Calculated properties

rev-vdW-DF2 predicts that Rh(Me-amd)(CO)2 adsorbed on Rh(111) precovered with 15.9 Zn per nm² (1.57 nm² cell, Me-amd: N,N'-dimethylacetamidinate) has a C-O bond length within the adsorbate of 1.16 Å.